Computed values

Task: estimate the PBEsol result for cubic Ca4Po3Te [Pm-3m, cubic] (+3.6% biaxial strain in the (001) plane).
Answer: lowest zone-center optical phonon frequency (negative if imaginary) 37.76 cm^-1, relative permittivity εr (electronic contribution, averaged over directions) 7.506 and directionally averaged long-wavelength refractive index 2.740

Task: estimate the PBEsol result for monoclinic CdPbSn2Te4 [P2/m, monoclinic] (-0.8% uniaxial strain along [001]).
Answer: lowest zone-center optical phonon frequency (negative if imaginary) 26.12 cm^-1

Q: What does HSE06 give for MgZnTe2 [I-42d]?
A: The lowest zone-center optical phonon frequency (negative if imaginary) is 57.33 cm^-1.

Task: estimate the r²SCAN result for monoclinic LaNa2S3ScSe [Pm, monoclinic].
Answer: lowest zone-center optical phonon frequency (negative if imaginary) 66.77 cm^-1, relative permittivity εr (electronic contribution, averaged over directions) 5.311 and directionally averaged long-wavelength refractive index 2.305

Q: What does rVV10 give for trigonal AlF4Ga3Se4 [P3m1, trigonal]?
A: The lowest zone-center optical phonon frequency (negative if imaginary) is 56.84 cm^-1.

Q: What does SevenNet-l3i5 (machine-learned potential) give for orthorhombic As5In4Sb [Imm2, orthorhombic]?
A: The lowest zone-center optical phonon frequency (negative if imaginary) is -27.45 cm^-1.

Task: estimate the r²SCAN result for Rb2KTcO4 [I-4].
Answer: lowest zone-center optical phonon frequency (negative if imaginary) 53.28 cm^-1, relative permittivity εr (electronic contribution, averaged over directions) 3.076 and directionally averaged long-wavelength refractive index 1.754

Q: What does PBEsol give for orthorhombic Cd3S2Se [Cmc21, orthorhombic]?
A: The lowest zone-center optical phonon frequency (negative if imaginary) is 38.25 cm^-1.

Task: estimate the LDA result for cubic Hg3MgS4 [P-43m, cubic].
Answer: lowest zone-center optical phonon frequency (negative if imaginary) 21.41 cm^-1

Task: estimate the PET-MAD-S 1.6 (machine-learned potential) result for rhombohedral InSc2Se [R-3m, rhombohedral].
Answer: lowest zone-center optical phonon frequency (negative if imaginary) 100.1 cm^-1

Q: What does PBEsol give for rhombohedral AlInO3 [R3m, rhombohedral] (+1.5% uniaxial strain along [11-20])?
A: The lowest zone-center optical phonon frequency (negative if imaginary) is 178.8 cm^-1, the Tr(κL)/3 at 300 K is 25.98 W/mK, the phonon thermal conductivity κph in the plane normal to c at 300 K is 27.53 W/mK, the c-axis lattice thermal conductivity at 300 K is 22.90 W/mK and the isotropic average of the lattice thermal conductivity tensor at 300 K in the absence of isotopic disorder is 26.03 W/mK.

Task: estimate the PET-MAD-S 1.6+D3(BJ) (machine-learned potential) result for trigonal Al2GaIn3Sb6 [P3m1, trigonal].
Answer: lowest zone-center optical phonon frequency (negative if imaginary) 24.25 cm^-1, Tr(κL)/3 at 300 K 9.669 W/mK, phonon thermal conductivity κph in the plane normal to c at 300 K 11.23 W/mK, c-axis lattice thermal conductivity at 300 K 6.549 W/mK and isotropic average of the lattice thermal conductivity tensor at 300 K in the absence of isotopic disorder 9.768 W/mK